First-principles data

Formula  Space group  Functional  Remark  Formation enthalpy [eV per atom]
UNaK2Cl6  Fm-3m  DFT-r2SCAN  -  -2.17
Ni4Co4FeMn  Pmm2  DFT-r2SCAN  doubtful  0.01
Sc2Hf2PdPt11  I4/mmm  MS0  doubtful: it includes the strain energy of another functional's geometry  -1.16
Ga2Pb7  P-31m  DFT-PBEsol  -  0.04
HfSeTe  Cm  PET-OMAD-S (machine-learned potential)  doubtful: it includes the strain energy of another functional's geometry  -1.07
Pt4Sr3BaTe4  C2/m  DFT-r2SCAN  -  -1.25
SnTiS3Se  Pm  r2SCAN+D3(BJ)  -  -1.00
In2TeS  Ima2  DFT-PBEsol  -  -0.32